compound & symmetry & theory & density of states at the Fermi energy [per eV per atom] \\
\hline
Sc6GeS5 & C2/m & r2SCAN & 0.43 \\
Ti4CrMn5 & P4/mmm & r2SCAN & 0.82 \\